First-principles data

As measured, W2N (Fm-3m) has a formation enthalpy of -71.9 kJ/mol.
Q: What does r2SCAN+rVV10//rev-vdW-DF2 give for W2N (space group #166) (remark: not checked against measurements)?
A: The E_f is -0.26 eV atom⁻¹.

Task: estimate the optB88-vdW//rev-vdW-DF2 result for Ti7Cl16 (space group Pnnm) (remark: not checked against measurements; open d shells are described poorly without a U).
Answer: E_f -1.82 eV atom⁻¹